The (001) surface of tetragonal potassium tetrahydroborate (13.0 Å thick film) was studied in PBEsol, where its EA equals 0.94 eV. Within HSE06, CsRbPuO2Br4 (Cm) is found to have a calculated bandgap energy of 2.04 eV. Within r2SCAN, a freestanding sheet of ordered MoSe0.5Te1.5 (P2/m) (N = 2 layers) is found to have an EA of 4.10 eV. A sodium dopant on a tantalum site (Na(Ta)) (site 1 of 2) in strontium tantalum oxide (SrTa4O11) (P6_322) (substitution level 1/8) was studied in PBEsol, where its net spin magnetization integrated over the cell equals 4 Bohr magnetons and its maximum site-projected spin moment equals 0.485 Bohr magnetons. The (10-10) surface of Au-In compound AuIn (P6_3/mmc) (11.2 Å thick film) was studied in r2SCAN, where its surface energy γ equals 0.66 J m⁻². Within r2SCAN, a germanium dopant on a boron site (Ge(B)) in Sr3B2O6 (R-3c) (substitution level 1/8) is found to have an energy of substitution of 4.26 eV. The (110) surface of niobium tungsten oxide (NbWO4) (I4_1md) (7.3 Å thick film) was studied in r²SCAN+rVV10, where its surface energy γ equals 1.67 J m⁻². Within r2SCAN, a neutral hydrogen vacancy defect (Va(H)) in γ-vanadium dihydride (Fm-3m) (24-atom simulation cell) is found to have an avg. 1NN radial relaxation around the defect (+ outward, − inward) of -0.021 Å and a largest displacement of a host atom of 0.027 Å.